Computed values

## TaSiTe (space group #129), neutral Si-on-Te antisite, 24-atom cell, μ_i = μ_i(pure element)
rVV10 results
formation enthalpy: 1.20 eV

## In2Al5P2As5 (space group #8), neutral P-on-In antisite (next to 4 As), 42-atom cell, μ_i = μ_i(pure element)
r2SCAN+D3(BJ) results
remark: doubtful: it includes the strain energy of another functional's geometry
formation enthalpy: 2.41 eV

## alpha-nickel molybdate (space group #12), Al-on-Ni substitution (site 1 of 2), sublattice concentration 1/4
DFT (PBEsol) results
substitutional energy: -4.91 eV

## SrHfPt (space group #129), (100) slab, 11.7 Å slab
rev-vdW-DF2 results
density of states within about 0.2 eV of the Fermi energy: 1.231 states/eV per atom